Simulation summary

Task: estimate the r²SCAN result for rhombohedral C2NOZr4 [R-3m].
Answer: bulk modulus 227 GPa

Task: estimate the r2SCAN+U result for tetragonal CoO4Sb [P-42_1m].
Answer: mass per unit volume 6.24 g cm⁻³ and energy relative to competing phases 63 meV/atom

Task: estimate the r2SCAN+rVV10 result for orthorhombic Cs2F2O11Sr3Ti4 [Amm2].
Answer: net magnetization 0.00 μB per atom

Q: What does r²SCAN give for orthorhombic LaNRu2Si [Cmcm]?
A: The volume per atom is 15.7 Å^3/atom.

Task: estimate the r2SCAN+U result for monoclinic O5TiW [C2].
Answer: volume per atom 11.2 Å^3/atom

Task: estimate the r²SCAN result for rhombohedral C2CeN2Zr3 [R-3m].
Answer: mass per unit volume 7.18 g cm⁻³, energy relative to competing phases 16 meV/atom, cohesive energy 7.17 eV atom⁻¹ and DOS at the Fermi level 0.33 per eV per atom

Q: What does r²SCAN give for PtGe4 [Ccce]?
A: The volume per atom is 17.8 Å^3/atom.

Task: estimate the r²SCAN result for the (10-13) facet of hexagonal GaSc2Te [P6_3/mmc].
Answer: E_surf 0.99 J/m2

Q: What does r²SCAN give for tetragonal GeNi12W3 [P4/mmm]?
A: The ΔHf is -0.08 eV atom⁻¹.

Task: estimate the r²SCAN result for tetragonal MnSb2Sm [P4/nmm].
Answer: mass per unit volume 7.44 g cm⁻³, energy relative to competing phases 43 meV/atom and DOS at the Fermi level 0.25 per eV per atom

Task: estimate the r²SCAN result for an interstitial oxygen atom (O_{i}) in HT-GePtTi [Pnma].
Answer: binding energy Eb of one inserted O atom 1.79 eV, effective volume of one added oxygen atom 9.1 Å3 and net cell magnetic moment change ΔM for one added O atom 0.00 Bohr magnetons

Task: estimate the r2SCAN+rVV10 result for orthorhombic N2NaSb [Pna2_1].
Answer: modulus of rigidity 35 GPa and Young modulus 91 GPa